Calculated properties

Crystal; Symmetry; Functional; Remark; κ_lat anisotropy ratio (max/min) at 300 K from BTE calculations using r2SCAN with a Hubbard U correction; Lattice thermal conductivity along the least conductive direction at 300 K (BTE, r2SCAN+U) [W/(m K)]; r2SCAN+U direction-averaged lattice thermal conductivity κ_L at 300 K [W/(m K)]
NiPtO3; C2/m; Boltzmann equation in r2SCAN+U; without scattering by spins; 1.29; 11.95; 14.2